NaLiAuSb (space group Pmmn) by HSE06 -> calculated least direct gap 0.68 eV
NiMn2O4 (space group Imma) by r2SCAN -> calculated least direct gap 0.66 eV
Zr₂TiS₆ (space group P3̄1m) by HSE06 -> calculated least direct gap 1.96 eV
PbHf(BO3)2 (space group R-3) by HSE06 -> calculated least direct gap 5.77 eV
CuMnO(PO₄) (space group C2/c) by r2SCAN -> calculated least direct gap 0.20 eV
Mg₃As₂Cl₁₂ (space group P3) by HSE06 -> calculated least direct gap 5.10 eV
Mg3TeS2 (space group Imm2) by HSE06 -> calculated least direct gap 2.96 eV
BaLaMgRuO₆ (space group F4̄3m) by r2SCAN -> calculated least direct gap 1.16 eV
BaMgI4 (space group I-4) by HSE06 -> calculated least direct gap 4.15 eV
RbCuNiF₆ (space group F4̄3m) by r2SCAN -> calculated least direct gap 0.94 eV
ellisite (Tl₃AsS₃) by HSE06 -> calculated least direct gap 1.54 eV
LiAlSiS₄ (space group I4̄) by HSE06 -> calculated least direct gap 4.39 eV, density 2.17 g/cm³, energy above competing phases 33 meV/atom
CuBe₂AsS (space group P4/nmm) by HSE06 -> calculated least direct gap 2.39 eV
Cs₂AgBiF₆ (space group Fm3̄m) by HSE06 -> calculated least direct gap 5.19 eV, density 5.45 g/cm³
Hg₃Cd₂O₄ (space group C2/m) by HSE06 -> calculated least direct gap 1.78 eV
LiGaGe₂Se₆ (space group Cc) by PBE -> calculated least direct gap 1.22 eV [experimental value: LiGaGe2Se6 (Fdd2): band gap 2.64 eV]
KH₃C₂O₆ (space group R3̄) by HSE06 -> calculated least direct gap 7.19 eV
Ba₂YInS₅ (space group Cmc2₁) by PBE -> calculated least direct gap 1.74 eV
SrAlH3 (space group P21/m) by HSE06 -> calculated least direct gap 1.52 eV, density 2.73 g/cm³, energy above competing phases 75 meV/atom
Pb5S2I6 (space group C2/m) by HSE06 -> calculated least direct gap 2.45 eV [experimental value: optical gap 2.0 eV (approximate value, reflection spectra)]
Rb₂Ba₂U₂O₉ (space group C2) by HSE06 -> calculated least direct gap 3.84 eV
CsK₂Zn₃As₃ (space group Cm) by HSEsol -> calculated least direct gap 1.08 eV, density 4.25 g/cm³, energy above competing phases 17 meV/atom
RaZnTe₂ (space group Cmc2₁) by HSE06 -> calculated least direct gap 1.92 eV
YAlTeO₆ (space group P312) by HSE06 -> calculated least direct gap 5.97 eV, density 5.31 g/cm³, energy above competing phases -22 meV/atom
LiAgFe₂Te₄ (space group I4̄2m) by r²SCAN+rVV10 -> calculated least direct gap 0.59 eV
LiFe₄AlO₈ (space group C2/m) by r²SCAN+U -> calculated least direct gap 2.29 eV
CaMg₄CdN₄ (space group P3̄m1) by HSE06 -> calculated least direct gap 2.33 eV
CsSbBr₆ (space group C2/c) by HSE06 -> calculated least direct gap 2.05 eV
CaLuAgTe₃ (space group R3m) by HSE06 -> calculated least direct gap 2.53 eV
Li₅Ni₂Fe₂O₁₀ (space group C2) by r²SCAN+U -> calculated least direct gap 0.49 eV
elpasolite Cs2KInF6 (space group Fm-3m) by HSE06 -> calculated least direct gap 8.03 eV
lithium iodide (space group Fm3̄m) by HSE06 -> calculated least direct gap 5.30 eV, density 4.11 g/cm³, energy above competing phases 38 meV/atom [experimental value: band gap 6.1 eV (rock salt, mostly low-temperature values), density 4.06 g/cm³ (activated scintillator)]